1. Ta2CoZn2O8 in C2/c: r2SCAN, Reuss's bound at 300 K Reuss bulk modulus at 300 K by r2SCAN 126.3 GPa